First-principles data

Q: What does G0W0 from r2SCAN + r2SCAN relaxation energies give for Si$_{\mathrm{N}}$ in monoclinic YAl$_3$N$_4$ (space group Cm) (atomically ordered alloy, substitution at the 2a Wyckoff site, 4 neighbouring Al atoms, average site–Al distance 2.02 Å) (remark: a lower state may be missing; the host's gap may be too narrow; not converged with the cell's size; not checked against measurements)?
A: The trap level E$_t$ − E$_v$ (0/-1) is 2.13 eV.

Q: What does r2SCAN give for N$_{\mathrm{O}}$ in C-type yttria (ground-state structure at each charge state q) (remark: not checked against measurements)?
A: The trap level E$_t$ − E$_v$ (+2/0) is 0.91 eV, the ∂(ε(+2/0) − E$_{VBM}$)/∂P is -8 meV/GPa and the shift per unit pressure of the (+2/0) trap depth measured from the conduction band edge, E$_C$ − E$_T$ is 35 meV/GPa.

Task: estimate the HSE06 result for Ni$_{\mathrm{Hf}}$ in monoclinic hafnia (N↑ − N↓ equivalent to 1 μB at q = +1 and 2 μB at q = 0) (remark: the same atoms are lower as another defect; the spin is unsure).
Answer: trap level E$_t$ − E$_v$ (+1/0) 0.62 eV and trap depth E$_c$ − E$_t$ (+1/0) 5.10 eV

Task: estimate the rev-vdW-DF2 result for Ga_Mo in free-standing monolayer 2H-MoS$_2$ (remark: such values missed their lab check).
Answer: trap level E$_t$ − E$_v$ (+1/0) -0.01 eV, trap depth E$_c$ − E$_t$ (+1/0) 1.73 eV, ε(+1/0) vs. vacuum -6.17 eV, trap level E$_t$ − E$_v$ (0/-1) 1.01 eV, trap depth E$_c$ − E$_t$ (0/-1) 0.72 eV and ε(0/-1) vs. vacuum -5.15 eV

Task: estimate the DD-RSH-CAM result for Hf$_{\mathrm{Zn}}$ in zinc(II) selenide (ZnSe) (remark: spin-orbit coupling matters here, and is left out; less sure for a partly filled d or f shell).
Answer: trap level E$_t$ − E$_v$ (+2/+1) 2.06 eV, trap depth E$_c$ − E$_t$ (+2/+1) 1.02 eV, trap level E$_t$ − E$_v$ (+1/0) 2.88 eV and trap depth E$_c$ − E$_t$ (+1/0) 0.20 eV

Task: estimate the HSE06 result for Be$_{\mathrm{Si}}$ in zinc-blende Ge$_{0.5}$Si$_{0.5}$ (remark: may be too deep).
Answer: trap level E$_t$ − E$_v$ (-1/-2) 0.44 eV and trap depth E$_c$ − E$_t$ (-1/-2) 0.66 eV

Task: estimate the G0W0 from r2SCAN + r2SCAN+rVV10 relaxation energies result for Si$_{\mathrm{i}}$ in wurtzite cadmium selenide (space group P6$_3$mc) (remark: a lower state may be missing; spin-orbit coupling matters here, and is left out; not converged with the cell's size; not checked against measurements).
Answer: trap level E$_t$ − E$_v$ (+2/0) 1.58 eV

Q: What does DD-RSH-CAM give for As$_{\mathrm{Mg}}$ in magnesia (MgO) (remark: a charge may not be stable; the host's gap may be too wide)?
A: The trap level E$_t$ − E$_v$ (0/-1) is 6.90 eV, the trap depth E$_c$ − E$_t$ (0/-1) is 1.63 eV, the trap level E$_t$ − E$_v$ (-1/-2) is 6.99 eV, the trap depth E$_c$ − E$_t$ (-1/-2) is 1.53 eV, the trap level E$_t$ − E$_v$ (-2/-3) is 7.14 eV and the trap depth E$_c$ − E$_t$ (-2/-3) is 1.39 eV.